Li substituted at the Nb position in non-crystalline Ni<sub>60</sub>Nb<sub>40</sub> (mean over sites) was studied in DFT-r2SCAN (remark: not checked against measurements; a learned potential made the glass; only 2 sites gave a value; sites were chosen for an easy hop of the host's atom), where its binding energy to a neighbouring Nb vacancy (positive if they attract) equals -0.09 eV and its barrier to hop into a neighbouring Nb vacancy equals 0.24 eV. Sn on Nb's site in amorphous Ni60Nb40 (mean over sites) was studied in RPBE on r²SCAN geometries (remark: not checked against measurements; a learned potential made the glass; only 1 site gave a value; sites were chosen for an easy hop of the host's atom), where its binding energy to a neighbouring Nb vacancy (positive if they attract) equals 0.00 eV. V substituted at the Nb position in non-crystalline Ni<sub>60</sub>Nb<sub>40</sub> (mean over sites) was studied in PBEsol on r²SCAN geometries (remark: not checked against measurements; a learned potential made the glass; only 2 sites gave a value; sites were chosen for an easy hop of the host's atom), where its binding energy to a neighbouring Nb vacancy (positive if they attract) equals -0.09 eV and its barrier to hop into a neighbouring Nb vacancy equals 0.87 eV. Within RPBE on r²SCAN geometries, Li substituted at the Nb position in non-crystalline NbN (mean over sites) (remark: not checked against measurements; a learned potential made the glass; only 2 sites gave a value; sites were chosen for an easy hop of the host's atom) is found to have a binding energy to a neighbouring Nb vacancy (positive if they attract) of 0.02 eV.